vdW-DF2 run on SrPdH₄ [Immm, orthorhombic], strained +4.5% in shear between [001] and [100] finished: E_strained − E_unstrained = 0.232 meV per atom, shear component of the stress tensor = 0.130 GPa